{"formula": "pristine W(110)", "case": "reaction MoCl5 → MoCl5* (between the inhibitors) at a full inhibitor layer of ethanol (bound by EtOH → C2H5O* + ½ H2; 6.7 per nm²), less one molecule per cell,, 1.48 nm² surface unit cell", "xc": "rev-vdW-DF2//r2SCAN+rVV10", "remark": "not checked against measurements; the inhibitors move aside, over an unknown barrier; the reference layer relaxed to a lower form", "energy of the adsorbed products relative to the separated reactants [eV]": -3.55}
{"formula": "reaction CF3C(O)2CHC(CF3)O* → hfac* + O* on Ir(211)", "case": "hfac: hexafluoroacetylacetonate", "xc": "optB88-vdW//rev-vdW-DF2", "remark": "not checked against measurements", "energy of reaction with all species adsorbed separately [eV]": -1.05}